First-principles data

CF$_3$CO* → CCF$_3$* + O* on Ir(111) precovered with 5.8 O/nm², simulation cell of 1.03 nm² in the surface plane / rev-vdW-DF2 (remark: the barrier may be too high, as the path starts above the reactants' lowest state) / O–C distance in the transition state, breaking bond 1.86 Å / ν‡ (magnitude of the imaginary frequency, fixed slab) 485 cm⁻¹ / total net Bader charge of the adsorbed species in the TS geometry -0.87 e / ZPE correction to the forward barrier -0.07 eV